Simulation summary

r2SCAN+rVV10 gives ferroelectric orthorhombic (Pca2_1) Hf<sub>0.5</sub>Zr<sub>0.5</sub>O<sub>2</sub>(001) sandwiched between RuAl(110) electrodes under short-circuit conditions (8 cation planes thick, ordered alloy, CsCl-type RuAl strained to fit the film, abrupt single-domain model, polarization counted from cubic fluorite, with 1/2 O removed for each outermost cation at its top interface, polarized away from the top interface) (remark: not checked against measurements; includes any change in the interface's reconstruction) an energy relative to the stoichiometric interface (O<sub>2</sub> reference at 0 K, uncorrected) of 3.91 eV per O removed.

LDA on r2SCAN+rVV10 geometries predicts that a short-circuited Ru(0001)/HfO<sub>2</sub>(111)/Ru(0001) capacitor with a polar Pca2_1 film (6 cation planes thick, hcp Ru strained to fit the film, abrupt single-domain model, polarization counted from cubic fluorite, with 1 O removed for each outermost cation at its top interface, polarized away from the top interface) (remark: not checked against measurements; includes any change in the interface's reconstruction) has an energy relative to the stoichiometric interface (O<sub>2</sub> reference at 0 K, uncorrected) of 4.35 eV per O removed.

PBEsol on r2SCAN+rVV10 geometries gives a shorted capacitor of polar (Pca21) ZrO2 (111) between Ru(0001) electrodes (6 cation planes thick, hcp Ru strained to fit the film, abrupt single-domain model, polarization counted from cubic fluorite, with 1 O removed for each outermost cation at its top interface, polarized away from the top interface) (remark: not checked against measurements; includes any change in the interface's reconstruction) an energy relative to the stoichiometric interface (O<sub>2</sub> reference at 0 K, uncorrected) of 3.81 eV per O removed.